1. clean m-HfO₂(001), surface Hf atom (bonded to 6 O; 0.8 Å below the adsorbate-free surface's top heavy atom) beside intact adsorbed CO, coverage 0.95 per nm²: PBEsol ΔSCF on r²SCAN+rVV10 geometries (remark: its lab check passed, but had no case like this; the surface is metastable, as it has a lower form; a bond of the surface opens; less sure for a transition metal in a compound) core-level Hf 4f7/2 binding-energy shift (relative to the substrate's own line) 0.19 eV